Q: What does DFT-LDA give for a (010) slab of C2 N1 Y6 (C2/m) (5.3 Å film) (remark: doubtful: it includes the strain energy of another functional's geometry)?
A: The surface energy is 1.69 J/m^2.

Q: What does HSE06 hybrid DFT give for a (100) slab of C1 Hf2 N1 (P4/nmm) (9.7 Å film) (remark: doubtful: it includes the strain energy of another functional's geometry)?
A: The surface energy is 3.57 J/m^2.

Task: estimate the r2SCAN meta-GGA result for the (110) surface of RbAg3Se2 (C2/m) (8.3 Å film).
Answer: surface energy 0.32 J/m^2

Q: What does HSE06 hybrid DFT give for the (10-10) surface of Sr3AuIn3Ge2 (P-62m) (19.6 Å film) (remark: doubtful: it includes the strain energy of another functional's geometry)?
A: The surface energy is 0.75 J/m^2.

Task: estimate the r2SCAN meta-GGA result for a (001) slab of Gd1 Pd2 Si1 (Pnma) (8.3 Å film).
Answer: surface energy 1.50 J/m^2

Task: estimate the HISS result for a (100) slab of Fe2 Ge2 Y1 (I4/mmm) (3.9 Å film) (remark: doubtful: it includes the strain energy of another functional's geometry).
Answer: surface energy 0.89 J/m^2

Task: estimate the r²SCAN+SOC result for the (101) surface of TaCu5 (P4/mmm) (10.5 Å film) (remark: doubtful: it includes the strain energy of another functional's geometry).
Answer: surface energy 2.04 J/m^2

Q: What does HSE06 hybrid DFT give for a (100) slab of Al1 Ga3 La1 (I4mm) (4.5 Å film) (remark: doubtful: it includes the strain energy of another functional's geometry)?
A: The surface energy is 0.82 J/m^2.

Task: estimate the r2SCAN meta-GGA result for a (11-20) slab of Cu1 Lu1 Si1 (P6$_3$/mmc) (8.1 Å film).
Answer: surface energy 1.81 J/m^2

Task: estimate the SevenNet-0 (machine-learned potential) result for the (110) surface of MnFe3PtNi3 (P4mm) (5.5 Å film).
Answer: surface energy 1.67 J/m^2

Task: estimate the HSEsol result for a (010) slab of Cd3 Mg1 S1 Se3 (Cm) (6.4 Å film) (remark: doubtful: it includes the strain energy of another functional's geometry).
Answer: surface energy 0.41 J/m^2

Q: What does DFT (PBEsol) give for the (001) surface of Ni2Cu (I41/amd) (5.2 Å film)?
A: The surface energy is 2.30 J/m^2.